Simulation summary

Calculations on an O atom (bonded to 2 In, 1 Ga and 1 Zn at 1.85 to 2.51 Å) in amorphous InGaZnO4 (cooled at 3 K/ps) (defect-free, quenched sample 3) with HSE06 on r²SCAN geometries (remark: such values missed their lab check; a learned potential made the glass; the sign means little, as η is near 1) yield a NQCC C_Q for ¹⁷O of 3.87 MHz.
With r²SCAN+rVV10, we obtain for the reaction [C4H12NSi]* + Ru(dmbd)(CO)3 → [C4H12NSi]Ru(dmbd)(CO)2* + CO (Ru(dmbd)(CO)3 = tricarbonyl(2,3-dimethylbutadiene)ruthenium) at a full inhibitor layer of bis(dimethylamino)dimethylsilane (bound by SiMe2(NMe2)2 + H* → SiC4H12N* + C2H7N; 2.1 per nm²) on amorphous SiO2 with 4.1 OH per nm² (1.45 nm² cell) (remark: not checked against measurements; an unconfirmed saddle; one patch of a glass that a learned potential made; the slab has a lower form) an E_TS − E(separated reactants) of 1.05 eV and an activation barrier from the adsorbed state of 1.78 eV.
With HSE06, we obtain for palladium at a substitutional site (PdSi) in Si (charge +1, spin 1/2, about C3v symmetry, nucleus: Si with 4 Si at 2.34 to 2.37 Å, 6.1 Å from the atom with the most spin, mean of 3 alike) a site spin magnetisation (Voronoi-cell integration) of 0.031 electrons, a N_s↑ − N_s↓ in the atom's PAW sphere of 0.002 electrons, a PAW-sphere p spin population of the atom of 0.012 electrons and a d contribution to the site's PAW-sphere spin magnetisation of 0.001 electrons.
With harmonic transition-state theory on optB88-vdW//rev-vdW-DF2, we obtain for the reaction PhEt* + O* → cyclo[C(CHCH3)CHCHCHCHCH]* + OH* on Ru(0001) (PhEt: ethylbenzene) (remark: the same calculation in rev-vdW-DF2 missed its lab check on barriers; a lower path, on which other bonds change too, may exist) a log10 of the forward rate constant in s⁻¹ at 200 °C, per site at unit coverages of -1.1, a log10 of the forward rate constant in s⁻¹ at 300 °C, per site at unit coverages of 1.3, a log10 of the forward rate constant in s⁻¹ at 400 °C, per site at unit coverages of 3.0 and a log₁₀(k_−1/s⁻¹), reverse step, per site with θ = 1 for each reacting adsorbate, T = 300 °C of 2.8.